Calculated properties

Task: estimate the r²SCAN result for a (11-20)-oriented Na5Au10Ga16 surface [P63/m].
Answer: surface energy 0.8 J/m2